Computed values

Within DFT-LDA, the (100) surface of In3Al2P5 in C2/m (16.2 Å film) is found to have a surface energy γ of 0.97 J/m^2. Within DFT (PBEsol), a (100)-oriented N3Sc2Y surface in Pmmn, No. 59 (film thickness 4.9 Å) is found to have a surface energy γ of 2.97 J/m^2. Within PET-OMAD-S (machine-learned potential), a (100)-oriented N5Nb4 surface in I4/m, No. 87 (film thickness 3.4 Å) is found to have a surface energy γ of 1.91 J/m^2. a (100)-oriented Co2Ge3O8 surface in C2/m, No. 12 (film thickness 14.3 Å) was studied in DFT (r2SCAN), where its surface energy γ equals 0.71 J/m^2. a (10-10)-oriented CoGa6Ni2 surface in P-3m1, No. 164 (film thickness 13.8 Å) was studied in GAM (remark: doubtful: it includes the strain energy of another functional's geometry), where its surface energy γ equals 1.17 J/m^2. Within DFT-LDA, a (0001)-oriented Ga2Mn2Sn surface in P-3m1, No. 164 (film thickness 14.9 Å) (remark: doubtful: it includes the strain energy of another functional's geometry) is found to have a surface energy γ of 1.93 J/m^2. a (11-20)-oriented As2CuLuZn surface in P3m1, No. 156 (film thickness 4.0 Å) was studied in DFT (r2SCAN), where its surface energy γ equals 0.77 J/m^2. Within DFT (PBEsol), a (110)-oriented CaSnZn surface in F-43m, No. 216 (film thickness 4.7 Å) is found to have a surface energy γ of 0.84 J/m^2. a (010)-oriented NiPd2 surface in Immm, No. 71 (film thickness 9.2 Å) was studied in DFT (PBEsol), where its surface energy γ equals 2.09 J/m^2. Within SevenNet-l3i5 (machine-learned potential), a (110)-oriented CoIr4 surface in I4/m, No. 87 (film thickness 4.2 Å) is found to have a surface energy γ of 3.13 J/m^2. The (110) surface of Mg2NbPd3 in P4/mmm (8.2 Å film) was studied in hybrid DFT (HSE06) (remark: doubtful: it includes the strain energy of another functional's geometry), where its surface energy γ equals 1.45 J/m^2. a (110)-oriented Mo10Ta surface in C2/m, No. 12 (film thickness 8.3 Å) was studied in hybrid DFT (HSE06) (remark: doubtful: it includes the strain energy of another functional's geometry), where its surface energy γ equals 3.53 J/m^2. a (10-10)-oriented AlGa2Pd4Sc surface in R-3m, No. 166 (film thickness 6.3 Å) was studied in SOGGA (remark: doubtful: it includes the strain energy of another functional's geometry), where its surface energy γ equals 1.66 J/m^2. Within hybrid DFT (HSE06), a (101)-oriented Hf2Ir3Mg surface in P4/mmm, No. 123 (film thickness 15.0 Å) (remark: doubtful: it includes the strain energy of another functional's geometry) is found to have a surface energy γ of 2.35 J/m^2. a (100)-oriented Au3NiPd2Sn6 surface in C2/m, No. 12 (film thickness 10.8 Å) was studied in WC (remark: doubtful: it includes the strain energy of another functional's geometry), where its surface energy γ equals 1.00 J/m^2. Within DFT (r2SCAN), a (110)-oriented Au2Yb surface in I4/mmm, No. 139 (film thickness 5.2 Å) is found to have a surface energy γ of 0.78 J/m^2. Within DFT (r2SCAN), a (110)-oriented Ca4Mg5Sc surface in P4/mmm, No. 123 (film thickness 8.0 Å) is found to have a surface energy γ of 0.70 J/m^2. a (110)-oriented F6K2NaZn surface in Fm-3m, No. 225 (film thickness 11.7 Å) was studied in DFT (r2SCAN), where its surface energy γ equals 0.47 J/m^2. The (10-10) surface of Hf3Pt2NiAl3 in P-62m (12.2 Å film) was studied in optPBE-vdW (remark: doubtful: it includes the strain energy of another functional's geometry), where its surface energy γ equals 2.11 J/m^2. Within DFT (r2SCAN), the (110) surface of RhNiCuZn in F-43m (4.1 Å film) is found to have a surface energy γ of 1.73 J/m^2. Within PET-OMat-S (machine-learned potential), a (11-20)-oriented CsI5Rb4 surface in R-3m, No. 166 (film thickness 7.8 Å) is found to have a surface energy γ of 0.15 J/m^2. Within hybrid DFT (HSE06), a (11-20)-oriented AsC2Hf4Sb surface in P-6m2, No. 187 (film thickness 6.7 Å) (remark: doubtful: it includes the strain energy of another functional's geometry) is found to have a surface energy γ of 2.06 J/m^2. Within HSEsol, a (001)-oriented GaNiYb surface in Pnma, No. 62 (film thickness 7.3 Å) (remark: doubtful: it includes the strain energy of another functional's geometry) is found to have a surface energy γ of 1.22 J/m^2. a (110)-oriented Cd2SSe2Zn surface in Cmc2_1, No. 36 (film thickness 18.6 Å) was studied in GAM (remark: doubtful: it includes the strain energy of another functional's geometry), where its surface energy γ equals 0.65 J/m^2.